DFT results

PBEsol gives ordered Ga0.5Al0.5P (space group R3m, rhombohedral) a volume per atom of 20.3 Å³ per atom.
RPBE gives Ba2O9SrZr3 (space group P-3m1, trigonal) a volume per atom of 15.3 Å³ per atom.